{"compound": "hydroxylated monoclinic HfO2(-111), with 2.3 terminal OH and 2.3 bridging OH per nm², after adsorbing 3.1 HCl per nm²", "system": "1.31 nm² cell", "method": "HSE06//r²SCAN+rVV10", "remark": "a rebuilt layer, which a real surface needn't reach", "vacuum potential energy step change from the unmodified surface, relative to the deep-slab potential [eV]": 0.60}
{"compound": "a rearranged form of amorphous Al2O3 with OH, after replacing 3.6 OH per nm² by Cl", "system": "1.11 nm² cell", "method": "RPBE//r²SCAN+rVV10", "remark": "a rebuilt layer, which a real surface needn't reach; one patch of a glass that a learned potential made", "vacuum potential energy step change from the unmodified surface, relative to the deep-slab potential [eV]": 2.30}
{"compound": "Si(111) terminated with 1 ML H (one per top Si atom) and carrying an extra 10.4 H/nm²", "system": "surface area of 1.15 nm² per cell", "method": "r²SCAN+rVV10", "remark": "a rebuilt layer, which a real surface needn't reach; this method missed its lab check on level shifts", "vacuum potential energy step change from the unmodified surface, relative to the deep-slab potential [eV]": -0.03}
{"compound": "α-cristobalite SiO2(101) slab with 3.7 HF nm⁻² adsorbed on its F-covered face (initially 4.9 F nm⁻²)", "system": "surface area of 1.63 nm² per cell", "method": "rev-vdW-DF2//r²SCAN+rVV10", "remark": "a rebuilt layer, which a real surface needn't reach", "vacuum potential energy step change from the unmodified surface, relative to the deep-slab potential [eV]": 0.17}
{"compound": "AlN(0001), with NH2 on three in four of the top Al atoms and NH3 on the rest, after replacing 1.0 NH2 per nm² by Br", "system": "1.00 nm² cell", "method": "r²SCAN+rVV10", "remark": "the polar slab has an unscreened field", "vacuum potential energy step change from the unmodified surface, relative to the deep-slab potential [eV]": 0.60}
{"compound": "initially bare amorphous InGaZnO4 surface at an adsorbed HBr coverage of 12.0 nm⁻²", "system": "surface area of 1.16 nm² per cell", "method": "HSE06//r²SCAN+rVV10", "remark": "a rebuilt layer, which a real surface needn't reach; one patch of a glass that a learned potential made", "vacuum potential energy step change from the unmodified surface, relative to the deep-slab potential [eV]": 1.34}
{"compound": "hydroxylated bixbyite In2O3 (111) surface, bridging OH density 3.4 nm⁻², following replacement of 2.3 OH nm⁻² by F", "system": "surface area of 1.78 nm² per cell", "method": "r²SCAN+rVV10", "vacuum potential energy step change from the unmodified surface, relative to the deep-slab potential [eV]": 1.02}
{"compound": "β-Si3N4 (10-10) facet taken from the bare state to a loading of 1.5 adsorbed HCl per nm²", "system": "surface area of 1.32 nm² per cell", "method": "HSE06//r²SCAN+rVV10", "remark": "a rebuilt layer, which a real surface needn't reach", "vacuum potential energy step change from the unmodified surface, relative to the deep-slab potential [eV]": -0.43}
{"compound": "reconstructed fluorinated β-Ga2O3(010) with terminal and bridging F after adsorption of 2.9 HF/nm²", "system": "surface area of 1.37 nm² per cell", "method": "HSE06//r²SCAN+rVV10", "remark": "a rebuilt layer, which a real surface needn't reach", "vacuum potential energy step change from the unmodified surface, relative to the deep-slab potential [eV]": -1.15}
{"compound": "Si0.5Ge0.5(100)-(2×1), with one H on each dimer atom, after adsorbing 6.5 O per nm²", "system": "1.23 nm² cell", "method": "rev-vdW-DF2//r²SCAN+rVV10", "remark": "a rebuilt layer, which a real surface needn't reach; one random arrangement of the alloy; r2SCAN+rVV10 missed its lab check on level shifts", "vacuum potential energy step change from the unmodified surface, relative to the deep-slab potential [eV]": 0.24}
{"compound": "(-111) surface of monoclinic ZrO2, bare at first, then loaded with 3.0 HCl per nm²", "system": "surface area of 1.33 nm² per cell", "method": "r²SCAN+rVV10", "vacuum potential energy step change from the unmodified surface, relative to the deep-slab potential [eV]": 0.54}
{"compound": "hydroxylated rutile SnO2(110), with 4.7 terminal OH and 4.7 bridging OH per nm², after replacing 7.0 OH per nm² by Cl", "system": "surface area of 1.29 nm² per cell", "method": "r²SCAN+rVV10", "remark": "sensitive to the slab's thickness", "vacuum potential energy step change from the unmodified surface, relative to the deep-slab potential [eV]": 1.10}
{"compound": "initially bare (110)-oriented rutile TiO2 after replacement of 7.8 × 10¹⁴ O atoms/cm² with 2 Cl per atom removed", "system": "surface area of 1.15 nm² per cell", "method": "HSE06//r²SCAN+rVV10", "remark": "a rebuilt layer, which a real surface needn't reach; sensitive to the slab's thickness", "vacuum potential energy step change from the unmodified surface, relative to the deep-slab potential [eV]": 1.38}
{"compound": "hydroxylated (0001) surface of wurtzite ZnO with 5.6 nm⁻² bridging OH, after Cl-for-OH exchange of 0.9 nm⁻²", "system": "surface area of 1.08 nm² per cell", "method": "HSE06//r²SCAN+rVV10", "remark": "a rebuilt layer, which a real surface needn't reach; the polar slab has an unscreened field", "vacuum potential energy step change from the unmodified surface, relative to the deep-slab potential [eV]": 0.79}
{"compound": "fluorinated MgO(111), with 13.1 bridging F per nm², after replacing 4.4 O per nm² by 2 F each", "system": "0.92 nm² cell", "method": "HSE06//r²SCAN+rVV10", "remark": "a rebuilt layer, which a real surface needn't reach", "vacuum potential energy step change from the unmodified surface, relative to the deep-slab potential [eV]": 0.22}
{"compound": "monolayer MoS2 with 2.9 O per nm² adsorbed", "system": "surface area of 1.40 nm² per cell", "method": "rev-vdW-DF2//r²SCAN+rVV10", "remark": "this coverage is unstable against its neighbours, or a lower structure was missed", "vacuum potential energy step change from the unmodified surface, relative to the deep-slab potential [eV]": 1.01}